DFT results

We ran DFT-HSE06 on Nb substituting for Ti (Nb_Ti) (site 2 of 2) in titanium trialuminide (TiAl3) (I4/mmm) (with 25% niobium) and found that its density of states within about 0.4 eV of the Fermi level is 0.228 states/eV per atom.
When Ga substituting for In (Ga_In) in Ge2InLa2 (P4/mbm) (1 in every 6 substituted) is calculated with DFT-HSE06, the density of states within about 0.4 eV of the Fermi level is 0.375 states/eV per atom.
We ran DFT-PBEsol on Al4CN3V8 (P-3m1) and found that its density of states within about 0.4 eV of the Fermi level is 0.653 states/eV per atom, its shear modulus (Hill average) is 138.9 GPa, its Young's modulus (Hill average) is 335.2 GPa, its elastic constant C11 is 358.6 GPa, its elastic constant C12 is 76.42 GPa and its elastic constant C13 is 123.9 GPa.
We ran r2SCAN+rVV10 on Y4ZnC2Bi (P-6m2) and found that its density of states within about 0.4 eV of the Fermi level is 0.560 states/eV per atom.
When NiZn13 (C2/m) is calculated with HISS, the density of states within about 0.4 eV of the Fermi level is 0.177 states/eV per atom.
We ran DFT-PBEsol on Ca substituting for Rb (10-fold site) in Rb3As2 (C2/c) (1 in 18) and found that its density of states within about 0.4 eV of the Fermi level is 0.725 states/eV per atom.
When a neutral Ni vacancy (V_Ni) (4-fold site) in As4Ni3PdSr2 (P-4m2) (30-atom supercell) is calculated with HISS, the density of states within about 0.4 eV of the Fermi level is 0.399 states/eV per atom.
When Al5Co2Ti4 (P2/m) is calculated with DFT-PBEsol, the density of states within about 0.4 eV of the Fermi level is 0.598 states/eV per atom, the shear modulus (Hill average) is 78.40 GPa, the Young's modulus (Hill average) is 194.8 GPa, the Poisson's ratio (Hill average) is 0.242, the longitudinal speed of sound in a polycrystal is 7.189 km/s and the transverse speed of sound in a polycrystal is 4.193 km/s.
We ran r2SCAN+SOC on a neutral Rh vacancy (V_Rh) (site 2 of 3) in B6Rh8Sr3 (Fmmm) (34-atom supercell) and found that its density of states within about 0.4 eV of the Fermi level is 0.255 states/eV per atom.
When Au substituting for Ru (Au_Ru) (site 2 of 3) in Co6Cu5Ru3 (P3m1) (with 11.1% gold) is calculated with DFT-PBEsol, the density of states within about 0.4 eV of the Fermi level is 0.942 states/eV per atom, the spin polarisation near the Fermi level is -23.35 % and the largest spin moment on one atom is 1.638 μB.
We ran DFT-HSE06 on neutral Cu on the Al site (Cu_Al) in Al2CuIr (Fm-3m) (32-atom supercell) and found that its density of states within about 0.4 eV of the Fermi level is 0.297 states/eV per atom.
When S substituting for B (S_B) in B2Ca3GePd9 (P-3m1) (1 in every 4 substituted) is calculated with DFT-HSE06, the density of states within about 0.4 eV of the Fermi level is 0.266 states/eV per atom.
When a neutral Cd vacancy (V_Cd) in Ca5CdCu2 (I4/mcm) (32-atom supercell) is calculated with DFT-PBEsol, the density of states within about 0.4 eV of the Fermi level is 0.742 states/eV per atom.
When a neutral Te vacancy (V_Te) in MoSe3TaTe (Pmm2) (24-atom supercell) is calculated with DFT-r2SCAN (remark: doubtful: the cells may differ in a second way, such as a distortion that only some of them made, so their differences needn't come from the stated change), the density of states within about 0.4 eV of the Fermi level is 0.457 states/eV per atom.
We ran DFT (LDA) on the neutral H interstitial (H_i) in IrNaO6Pb2 (R3) (40-atom supercell) and found that its density of states within about 0.4 eV of the Fermi level is 0.371 states/eV per atom.
When a neutral Nb vacancy (V_Nb) in Nb2TaW5 (I4/mmm) (32-atom supercell) is calculated with DFT-r2SCAN, the density of states within about 0.4 eV of the Fermi level is 0.606 states/eV per atom.